DFT results

Q: What does DFT-LDA give for the (001) surface of V2Al3 in P4132 (11.6 Å film)?
A: The density of states N(E) averaged over approximately EF ± 0.2 eV is 0.869 states/eV per atom.

Q: What does HSE12s give for tetragonal RhPt3 in #139?
A: The density of states N(E) averaged over approximately EF ± 0.2 eV is 1.308 states/eV per atom and the average Fermi velocity is 3.911 10⁵ m/s.

Q: What does r2SCAN meta-GGA give for cubic PdSbF6(001) surface in #225 (12.5 Å thin film)?
A: The density of states N(E) averaged over approximately EF ± 0.2 eV is 0.736 states/eV per atom.

Q: What does r2SCAN meta-GGA give for the (10-10) surface of BaRh2Sn in P63/mmc (11.8 Å film)?
A: The density of states N(E) averaged over approximately EF ± 0.2 eV is 0.706 states/eV per atom.

Q: What does DFT (PBEsol) give for tetragonal HfTiSi(101) surface in #129 (9.9 Å thin film)?
A: The density of states N(E) averaged over approximately EF ± 0.2 eV is 1.195 states/eV per atom.

Task: estimate the r2SCAN+SOC result for hexagonal Y3Pd2Sn3(10-10) surface in #189 (6.5 Å thin film) (remark: doubtful).
Answer: density of states N(E) averaged over approximately EF ± 0.2 eV 0.708 states/eV per atom

Task: estimate the DFT (PBEsol) result for monoclinic Ag2Al(001) surface in #15 (11.5 Å thin film).
Answer: density of states N(E) averaged over approximately EF ± 0.2 eV 0.299 states/eV per atom

Task: estimate the HSE06 hybrid DFT result for hexagonal La3RhIn3Sn2(10-10) surface in #189 (19.9 Å thin film).
Answer: density of states N(E) averaged over approximately EF ± 0.2 eV 0.366 states/eV per atom

Q: What does rev-vdW-DF2 give for tetragonal NbRh2Al3(110) surface in #123 (8.3 Å thin film)?
A: The density of states N(E) averaged over approximately EF ± 0.2 eV is 0.647 states/eV per atom.

Q: What does WC give for a (010) slab of TiPt2 (thickness ~8 Å, Ag replacing the outermost Pt atoms)?
A: The density of states N(E) averaged over approximately EF ± 0.2 eV is 0.807 states/eV per atom, the spin polarization P close to the Fermi level is 13.05 % and the largest on-site spin moment is 1.039 μ_B.

Task: estimate the DFT (PBEsol) result for tetragonal Fe5Co4Pd(110) surface in #83 (9.0 Å thin film).
Answer: density of states N(E) averaged over approximately EF ± 0.2 eV 0.825 states/eV per atom, spin polarization P close to the Fermi level -61.78 % and largest on-site spin moment 3.053 μ_B

Q: What does HSE12 give for hexagonal Y3PtAl3Si2(10-10) surface in #189 (5.9 Å thin film)?
A: The density of states N(E) averaged over approximately EF ± 0.2 eV is 0.235 states/eV per atom.

Q: What does v2-sregTM give for a 2D sheet of trigonal Ta2NiS4 in #164 (2-layer)?
A: The density of states N(E) averaged over approximately EF ± 0.2 eV is 0.429 states/eV per atom, the spin polarization P close to the Fermi level is -5.46 % and the largest on-site spin moment is 0.842 μ_B.

Q: What does BEEF-vdW give for a (001) slab of Y5InTe4 (~9 Å thick, indexed on the ordered crystal's axes, outermost In replaced by Tl)?
A: The density of states N(E) averaged over approximately EF ± 0.2 eV is 0.440 states/eV per atom.

Q: What does HISS give for orthorhombic RhCu5(100) surface in #65 (5.5 Å thin film)?
A: The density of states N(E) averaged over approximately EF ± 0.2 eV is 0.303 states/eV per atom.

Task: estimate the HISS result for hexagonal CaY2Cu6 in #191.
Answer: density of states N(E) averaged over approximately EF ± 0.2 eV 0.417 states/eV per atom